compound; case; theory; remark; result
amorphous InGaZnO_x (In/Ga/Zn molar ratio 2/1/3); "O atom (bonded to 4 Zn; 2.84 Å from the defect) at an O vacancy holding one H (charge -1; as H on metal; the missing O was bonded to 1 In and 2 Zn; nearest metals Zn at 1.2 Å, In at 1.8 Å, Zn at 2.0 Å, Zn at 3.2 Å and Zn at 3.3 Å)"; r2SCAN; "such values missed their lab check; a learned potential made the glass; it may ionize in a larger cell; metals trap two of the electrons, and in HSE06 such forms are almost never as stable as charge +1"; "electric quadrupole coupling constant C_Q of the O-17 nucleus 1.33 MHz; quadrupolar asymmetry 0.48"
amorphous ternary oxide containing gallium and zinc in a mole ratio of 1 to 1; "O atom (bonded to 1 Ga and 2 Zn; 3.28 Å from the defect) at an O vacancy holding two H (charge +2; as one H on metal and a hydroxyl; the missing O was bonded to 2 Ga and 1 Zn; nearest metals Zn at 1.7 Å, Ga at 1.8 Å, Ga at 3.0 Å, Ga at 3.1 Å and Ga at 3.6 Å)"; LAK on r2SCAN geometries; "such values missed their lab check; a learned potential made the glass; includes a lasting rearrangement of the glass"; electric quadrupole coupling constant C_Q of the O-17 nucleus 3.77 MHz
amorphous ternary oxide containing gallium and zinc in a mole ratio of 1 to 2; O atom (bonded to 1 Ga and 3 Zn at 1.84 to 2.09 Å), pristine, quenched model 7; r2SCAN; "such values missed their lab check; a learned potential made the glass"; "electric quadrupole coupling constant C_Q of the O-17 nucleus 3.44 MHz; quadrupolar asymmetry 0.81"
amorphous Ga-Zn oxide (Ga:Zn = 2:1); O atom (bonded to 3 Ga at 1.87 to 2.01 Å), defect-free, quenched sample 6; r2SCAN; "such values missed their lab check; a learned potential made the glass"; "electric quadrupole coupling constant C_Q of the O-17 nucleus 5.17 MHz; quadrupolar asymmetry 0.69"